Simulation summary

Task: estimate the hybrid DFT (HSE06) result for the (011) face of BeSiAsP (No. 24) (top layer a half layer of As, then Be, from the bulk band edges).
Answer: valence band maximum below the vacuum level 5.19 eV

Q: What does r²SCAN+rVV10 give for the dilute limit of Cu doping in Bi2In2Y5 (No. 64) (remark: it replaces In)?
A: The solution enthalpy at the solid solubility limit is 0.37 eV and the change in volume on solute incorporation is -10.7 Å³ per solute atom.

Task: estimate the hybrid DFT (HSE06) result for a tungsten interstitial in WLu2O6 (No. 19) (remark: further charges may be stable; From another starting structure this defect rearranged the whole cell, so a lower form exists, its energies are upper limits, and its levels may be wrong).
Answer: (6+/5+) thermodynamic transition level above the valence band edge 2.03 eV, (6+/5+) thermodynamic transition level below the conduction band edge 2.94 eV, (5+/2+) thermodynamic transition level above the valence band edge 2.73 eV, (5+/2+) thermodynamic transition level below the conduction band edge 2.24 eV, (2+/+) thermodynamic transition level above the valence band edge 3.34 eV and (2+/+) thermodynamic transition level below the conduction band edge 1.62 eV

Task: estimate the r²SCAN+rVV10 with HSE06 band edges result for a hafnium-site vacancy in 1T-hafnium disulphide (No. 164) (at the allowed chemical potentials that minimize its formation energy).
Answer: defect formation energy at the valence band maximum (q = +2) 2.49 eV, defect formation energy at the valence band maximum (q = +1) 3.17 eV, defect formation energy at the valence band maximum (q = 0) 3.36 eV, defect formation energy at the valence band maximum (q = -1) 4.49 eV, defect formation energy at the valence band maximum (q = -2) 5.22 eV and defect formation energy at the valence band maximum (q = -3) 6.61 eV

Q: What does r²SCAN+rVV10 give for a neutral selenium-site vacancy in ZnHg2Se3 (No. 9) (under Se-rich growth conditions, 4a site at x = 0.12, y = 0.26, z = 0.89)?
A: The formation energy E_f is 1.65 eV.

Q: What does r²SCAN+U give for the (10-12) surface of MgZnMnF6 (P-31c) (ending in 2 F over 2 F and MgZn)?
A: The E_surf is 0.59 J/m^2.

Q: What does DFT (r2SCAN) give for the (01-11) face of Ta6Mg3O11 (No. 164) (top layer a half layer of Mg, then Ta4O5)?
A: The work function φ is 3.42 eV.

Q: What does DFT (r2SCAN) give for the (100) surface of Tm2MgGe2 (P4/mbm) (ending in half a plane of Mg over Ge)?
A: The directionally averaged tensile surface stress is 0.8 N/m.

Q: What does r²SCAN+rVV10 on a learned potential's paths give for Al migration by the vacancy mechanism in In3AlSb4 (P-43m) (charge: 3, path: the easiest)?
A: The diffusion barrier along a path using only the mobile ion's own lattice sites is 2.38 eV.

Q: What does hybrid DFT (HSE06) give for antisite magnesium on the silicon sublattice in clinoenstatite (magnesium metasilicate) (No. 14) (at (0.05, 0.16, 0.82) on a 4e lattice site)?
A: The emission FWHM at 300 K for electron capture in charge state -1 is 0.77 eV.

Q: What does DFT (r2SCAN) give for one rhodium and one yttrium atom with their lattice sites swapped in cubic Laves phase Rh2Y (charge: 0)?
A: The formation energy of a pair of neighbouring anti-site defects is 3.50 eV.

Task: estimate the DFT (r2SCAN) result for migration of the fluorine interstitial in germanium (Ge) (singly negative).
Answer: three-dimensional migration energy 0.66 eV